- BiInSe3 (space group R3m), sheet, 3 layers: PBE+D3(BJ) electron effective mass m* 0.34 m0